Simulation summary

DFT-LDA run on AgRuZrMg [P4mm], constrained to the MgZrRuRh lattice finished: mean density of states in a window of roughly ±0.2 eV centred on EF = 0.613 states/eV per atom, average Fermi velocity = 3.456 10⁵ m/s
DFT (PBEsol) run on Hf2SnVO8 [Cmm2] finished: minimum optical phonon frequency ω_min at the Γ point (imaginary modes negative) = 83.16 cm^-1
DFT (PBEsol) run on Ni4CaO8 [R-3m], (0001)-plane biaxial strain: +1.5% finished: mean density of states in a window of roughly ±0.4 eV centred on EF = 0.582 states/eV per atom, spin polarization around the Fermi energy = 28.87 %, largest local magnetic moment (spin contribution) = 1.313 μ_B, strain energy per atom = 4.534 meV atom⁻¹, mean in-plane stress (negative in compression) = 4.275 GPa
r2SCAN meta-GGA run on Ga2InP2As [Imm2] finished: average electron effective mass = 0.09 mₑ
DFT (PBEsol) run on AgCa2O6I [R3], +4.5% uniaxial strain parallel to [1-100] finished: strain energy per atom = 8.487 meV atom⁻¹, uniaxial stress (tension positive) = 4.349 GPa
MACE-MPA-0 (machine-learned potential) run on Pd2PtTi [P4/mmm] finished: C44 = 112.5 GPa, Hill-averaged Poisson ratio = 0.296, longitudinal sound speed in the polycrystalline material = 5.208 km/s, vt (polycrystal) = 2.801 km/s, Debye temperature ΘD from the average sound velocity = 375.7 K
PET-MAD-S 1.6 (machine-learned potential) run on ZrTiB4 [P6/mmm] finished: volume = 9.4 Å3/atom
r2SCAN meta-GGA run on W2VN3 [Cm] finished: volume = 9.7 Å3/atom
HSE06 hybrid DFT run on MnTe [Cmc21], -1.2% biaxial strain in the (100) plane finished: theoretical E_gap = 2.98 eV; vs experiment: unstrained MnTe (NiAs type, P63/mmc): optical gap 1.3 eV (bulk, p-d transition)
MACE-MPA-0 (machine-learned potential) run on RhTi4 [R-3m] finished: C44 = 48.82 GPa, Hill-averaged Poisson ratio = 0.366, longitudinal sound speed in the polycrystalline material = 5.859 km/s, vt (polycrystal) = 2.691 km/s, Debye temperature ΘD from the average sound velocity = 358.3 K
DFT-LDA run on Al3InP3Sb [Pmm2], (001)-plane biaxial strain: -1.5% finished: volume = 22.7 Å3/atom
TM run on AlCuPt2 [P4/mmm] finished: formation enthalpy = -0.68 eV atom⁻¹